* ZrPdCu2 (Cmcm): r2SCAN colour CIELAB (L*) 79, colour CIELAB (a*) -2, colour CIELAB (b*) 2, colour CIELAB (C*) 3
* Hf3Rh2Au3 (P-62m): r2SCAN colour CIELAB (L*) 74, colour CIELAB (a*) 8, colour CIELAB (b*) 2, colour CIELAB (C*) 8
* Sc3GaTe2 (C2/m): r2SCAN colour CIELAB (L*) 68, colour CIELAB (a*) 0.00, colour CIELAB (b*) 0.00, colour CIELAB (C*) 0.00
* Ca3In2Sn3 (Cmcm): r2SCAN colour CIELAB (L*) 82, colour CIELAB (a*) -3, colour CIELAB (b*) 1, colour CIELAB (C*) 3
* Y2B3C (Pmm2): r2SCAN colour CIELAB (L*) 67, colour CIELAB (a*) -1, colour CIELAB (b*) -3, colour CIELAB (C*) 4
* TaPdAl (I4mm): r2SCAN colour CIELAB (L*) 78, colour CIELAB (a*) -1, colour CIELAB (b*) 3, colour CIELAB (C*) 4
* Co3Ga (Pmmn): r2SCAN colour CIELAB (L*) 85, colour CIELAB (a*) 0.00, colour CIELAB (b*) 8, colour CIELAB (C*) 8
* HfZrZn2Ga (Amm2): r2SCAN colour CIELAB (L*) 76, colour CIELAB (a*) 2, colour CIELAB (b*) 1, colour CIELAB (C*) 3
* Ca2NiZn (Amm2): r2SCAN colour CIELAB (L*) 81, colour CIELAB (a*) 0.00, colour CIELAB (b*) 3, colour CIELAB (C*) 3
* NiPdGe (P4/nmm): r2SCAN colour CIELAB (L*) 77, colour CIELAB (a*) -1, colour CIELAB (b*) 3, colour CIELAB (C*) 3
* CaB4 (P4/mbm): r2SCAN colour CIELAB (L*) 60, colour CIELAB (a*) 0.00, colour CIELAB (b*) 1, colour CIELAB (C*) 1
* AuNb2Te4 (P3m1): r2SCAN+rVV10 colour CIELAB (L*) 72, colour CIELAB (a*) -2, colour CIELAB (b*) 6, colour CIELAB (C*) 6
* Y3CoAl3Ge2 (P-62m): r2SCAN colour CIELAB (L*) 76, colour CIELAB (a*) -1, colour CIELAB (b*) 0.00, colour CIELAB (C*) 1
* Zr6Sb2P (P-62m): r2SCAN colour CIELAB (L*) 80, colour CIELAB (a*) -1, colour CIELAB (b*) 15, colour CIELAB (C*) 15
* MgAg2Ge (P4/mmm): r2SCAN colour CIELAB (L*) 84, colour CIELAB (a*) -1, colour CIELAB (b*) -2, colour CIELAB (C*) 3
* Mg3Ir2In (Cmmm): r2SCAN colour CIELAB (L*) 80, colour CIELAB (a*) 3, colour CIELAB (b*) 8, colour CIELAB (C*) 8